| Crystal | Case | Method | Remark | Result |
|---|---|---|---|---|
| bare TiC(100) | ordered monolayer of the thiol C18H38S (R-SH → RS* + ½ H2, R = octadecyl), 5.36 molecules per nm², 1 per cell | rev-vdW-DF2 | this kind of calculation missed its lab check; such changes were mostly too negative | work-function modification Δϕ due to the coating -2.12 eV |
| bare rutile TiO2(110) | ordered monolayer of the carboxylic acid C7HF5O2 (R-COOH → RCOO* + H*, R = pentafluorophenyl, H* on a surface anion), 3.49 molecules per nm², 2 per cell | rev-vdW-DF2 | this kind of calculation missed its lab check; sensitive to the slab's thickness; such changes were mostly too negative | work function shift relative to the uncoated surface, from the vacuum potential step in the absence of band bending 0.07 eV |
| bare GaN(10-10) | ordered monolayer of the thiol C7H8S (R-SH → RS* + H*, R = benzyl, H* on a surface anion), 4.06 molecules per nm², 2 per cell | optB88-vdW on rev-vdW-DF2 geometries | this kind of calculation missed its lab check; such changes were mostly too negative | work function shift relative to the uncoated surface, from the vacuum potential step in the absence of band bending -0.89 eV |
| clean platinum (111) surface | ordered monolayer of the thiol C11H25NS (R-SH → RS* + ½ H2, R = 11-aminoundecyl), molecular coverage 3.75 nm⁻², 1 per periodic cell | BEEF-vdW on rev-vdW-DF2 geometries | this kind of calculation missed its lab check; such changes were mostly too negative | work-function modification Δϕ due to the coating -1.73 eV |